First-principles data

Si (Pm-3m), at 10 GPa / PET-OMAD-S (machine-learned potential) / incompressibility 145 GPa [experiment: Si (diamond, Fd-3m) at ambient pressure: bulk modulus = 99 GPa]
Zr4AlN3 (P63/mmc) / PET-OMat-S (machine-learned potential) / incompressibility 171 GPa